Computed values

Compound, Symmetry, Case, Functional, ΔV/V [%]
AlB2-type hafnium diboride, -, 7.5 GPa, GGA-PBEsol, -2.692
alpha-hafnium metal, -, 1.5 GPa, GGA-PBEsol, -1.264
zinc monoxide, -, 8 GPa, GGA-PBEsol, -4.755
calcite-type scandium orthoborate, R-3c, 4.5 GPa, GGA-PBEsol, -2.536
Y2C, R-3m, at 6 GPa, GGA-PBEsol, -8.008
lithium zinc thiophosphate, I-4, 4.5 GPa, GGA-PBEsol, -10.66
lanthanum oxide chloride, P4/nmm, 4.5 GPa, GGA-PBEsol, -4.836
wurtzite boron monophosphide, -, 16 GPa, GGA-PBEsol, -7.771
AlBP2, P-4m2, 10 GPa, GGA-PBEsol, -7.230
wurtzite boron nitride, -, 4 GPa, GGA-PBEsol, -1.010
AlB2-type scandium diboride, -, 1.5 GPa, GGA-PBEsol, -0.738
tetragonal diplatinum silicide, -, 5 GPa, r²SCAN, -2.075